First-principles data

crystal & space group & functional & electric field gradient V_zz at Ga [×10²¹ V/m²] & Ga quadrupolar asymmetry parameter η_Q & absolute value of the nuclear quadrupole coupling constant of gallium [MHz] & Ga NQR frequency ν_NQR (highest line) [MHz] \\
\hline
tetragonal Mg2HfRh4Ga & P4/mmm, #123 & r2SCAN & 0.52 & 0.00 & 2.16 & 1.08 \\